harmonic transition-state theory on rev-vdW-DF2 predicts that the reaction MoH2Cp2* → MoHCp2* + H* on Mo(321) precovered with 10.8 NH per nm² (surface cell area 1.67 nm²) (remark: this method missed its lab check on clean surfaces' barriers; no saddle, as the path falls straight to the products; may be too fast, as any rise to the separated fragments isn't counted) has a log10 γ (reaction probability per gas-phase collision with the surface, no blocking by the layer, 300 °C) of -1.6.

harmonic transition-state theory on optB88-vdW//rev-vdW-DF2 predicts that the dissociation of adsorbed CH₃OH into adsorbed CH₂OH and H on CO-precovered Ru(101̄5) (8.9 CO per nm²) (surface cell area 1.35 nm²) (remark: the same calculation in rev-vdW-DF2 missed its lab check on clean surfaces' barriers; the barrier may be too high, as the path starts above the reactants' lowest state; the layer rearranges into a higher form than its reference, and a lower one may exist; the search may have missed a lower arrangement of the layer; any barrier to entering the layer is left out) has a log10 γ (reaction probability per gas-phase collision with the surface, no blocking by the layer, 300 °C) of -3.8.

harmonic transition-state theory on optB88-vdW//rev-vdW-DF2 predicts that the surface reaction Ir(CH₂CHCH₂)(CO)₃_ads → Ir(CO)₃_ads + CH₂CHCH₂_ads on Ir(111) with an O precoverage of 7.4 × 10¹⁴ atoms/cm² (surface cell area 1.61 nm²) (remark: the same calculation in rev-vdW-DF2 missed its lab check on clean surfaces' barriers; the barrier may be far too high, as the path may not begin at the reactant's lowest pose; a lower path, on which other bonds change too, may exist; may be too fast, as any rise to the separated fragments isn't counted) has a log10 γ (reaction probability per gas-phase collision with the surface, no blocking by the layer, 300 °C) of -2.2.

harmonic transition-state theory on r2SCAN+rVV10//rev-vdW-DF2 predicts that HCOOH* → COOH* + H* on acac-precovered Rh(211) (1.7 acac/nm²) (1.78 nm² cell, acac: acetylacetonate) (remark: the same calculation in rev-vdW-DF2 missed its lab check on clean surfaces' barriers; any barrier to entering the layer is left out; no saddle, as the path falls straight to the products; the slab's lower magnetic state isn't used) has a log10 γ (reaction probability per gas-phase collision with the surface, no blocking by the layer, 300 °C) of 0.0.